Calculated properties

BeCu2GeS4 (#40) by TM (remark: doubtful: it includes the strain energy of another functional's geometry) -> ΔE relative to the I-4 configuration 34.39 meV atom⁻¹
BaFePtP2 (F222), -4.5% uniaxial strain along [110] by PBEsol+DMFT -> maximum dynamically screened moment of a d shell in the paramagnetic state 0.480 μ_B, largest instantaneous d-electron local moment 1.788 μ_B, mass enhancement m*/m 1.302
SiO2 (P1), +2% uniaxial strain along [100] by DFT-HSE06 (remark: doubtful) -> reciprocal of the direction-averaged inverse hole effective mass 4.387 m_0
TaMo3S5Te3 (#6) by HSE06+D3(BJ) -> calculated E_gap 0.00 eV
Hf4InC2As (P-6m2) by DFT-PBEsol -> formation energy -0.92 eV atom⁻¹
CH7P7O4 (#7) by r²SCAN+D3(BJ) -> calculated E_gap 1.34 eV
Al6Si5 (#167), under uniaxial strain of -1% in the [0001] direction by MVS -> reciprocal of the direction-averaged inverse hole effective mass 0.380 m_0
Ba2Fe2OSe2Cl2 (#139) by DFT-PBEsol -> C13 36.21 GPa, C33 81.10 GPa, C44 29.96 GPa, largest on-site spin moment 3.374 μ_B, Poisson's ratio ν_H in the Hill approximation 0.369
Fe2Pt3Pd7 (C2/m), on the lattice of Fe2Pt3Ni7 by DFT-r2SCAN -> calculated E_gap 0.00 eV
K2AcBiTe4 (#10) by DFT-HSE06 -> volume 39.5 Å3/atom
MgSc4Al5 (#123), +1.5% isotropic strain within the (001) plane by DFT-r2SCAN -> volume 19.3 Å3/atom
CsUCuSe3 (#63), +1.5% isotropic strain within the (100) plane by DFT-PBEsol -> DOS near E_F (about ±0.4 eV) 1.008 states/eV per atom, spin polarization ratio near the Fermi energy 98.55 %, largest on-site spin moment 1.901 μ_B, strain energy 2.896 meV atom⁻¹, mean in-plane stress σ_∥ (positive = tensile) 1.108 GPa
LuV2 (P6/mmm) by PBEsol+U -> DOS near E_F (about ±0.2 eV) 1.224 states/eV per atom, average electron speed at the Fermi level 2.470 10⁵ m/s
Ga3NSb2 (P3m1) by OFR2 -> DOS near E_F (about ±0.4 eV) 0.206 states/eV per atom
Zr2Co2Li (Immm) by DFT-r2SCAN -> a 4.078 Å, b-axis length 5.265 Å, unit cell dimension c 7.257 Å, ρ_calc 6.549 g/cc, avg. NN distance r_NN 2.437 Å, shortest Zr–neighbor distance in the first coordination shell 2.570 Å
Ba2OsP2 (#139), external pressure of 4 GPa by r²SCAN+SOC -> DOS near E_F (about ±0.2 eV) 0.413 states/eV per atom, largest on-site spin moment 0.367 μ_B, maximum absolute site-resolved orbital moment m_orb 0.232 μ_B